Calculated properties

Mg3VO4 (space group Pm-3m, #221), temperature: 300; Boltzmann equation in r²SCAN+U (remark: without scattering by spins); smallest principal value of the lattice thermal conductivity tensor at room temperature from the Boltzmann transport equation with r²SCAN+U 44.74 W m-1 K-1; lattice thermal conductivity anisotropy κ_max/κ_min at room temperature (r2SCAN+U, BTE) 1.00
Mg4VO5 (space group C2/m, #12); Boltzmann equation in r²SCAN+U (remark: without scattering by spins); smallest principal value of the lattice thermal conductivity tensor at room temperature from the Boltzmann transport equation with r²SCAN+U 21.40 W m-1 K-1; isotropically averaged lattice contribution to the thermal conductivity at room temperature (DFT+U, r2SCAN functional) 28.5 W m-1 K-1